First-principles data

Q: What does HSE06 (relaxed in HSE06) + transition-state theory with r2SCAN prefactors give for (H2)_i in amorphous In–Ga–Zn–O (In:Ga:Zn = 3:2:1) (mean over near-void sites) (remark: a learned potential made the glass; not checked against measurements)?
A: The decimal logarithm of the lowest-barrier H2 hopping rate per second at 100 °C, charge 0 is -0.6, the decimal logarithm of the lowest-barrier H2 hopping rate per second at 250 °C, charge 0 is 3.2 and the decimal logarithm of the lowest-barrier H2 hopping rate per second at 400 °C, charge 0 is 5.2.

Task: estimate the HSE06 (relaxed in HSE06) + transition-state theory with r2SCAN prefactors result for oxygen interstitial defect in amorphous In-Ga-Zn oxide of metal composition In:Ga:Zn = 2:1:3 (average over sites) (remark: a learned potential made the glass; not checked against measurements; it may sooner change its charge at most sites; a lower hop is often missed).
Answer: lg of the lowest-barrier O-O bond exchange rate to another O pair in s⁻¹, charge 0, at 100 °C -6.9, lg of the lowest-barrier O-O bond exchange rate to another O pair in s⁻¹, charge 0, at 250 °C -1.1 and lg of the lowest-barrier O-O bond exchange rate to another O pair in s⁻¹, charge 0, at 400 °C 2.2